Simulation summary

Crystal; Case; Theory; Remark; E_rel vs. AbbA BaaB stacking [meV per unit cell]; Vertical separation between the closest atomic planes of neighboring layers [Å]
bilayer of GaSe-type Ga2SSe (Se-Ga-Ga-S from the bottom) on GaSe-type Ga2SSe (S-Ga-Ga-Se from the bottom) midway between AbbA BaaB and AbbA CbbC stacking; stacking sequence read from the bottom up, capital letters denote anions; DFT-LDA; not checked against measurements; 15.03; 3.273